Task: estimate the BEEF-vdW result for Hf2PdTe6 (R-3) (remark: doubtful: the cell and its end members may not have kept one structure).
Answer: formation energy referenced to the P-3m1 phases of PdTe2 and HfTe2 63.78 meV/atom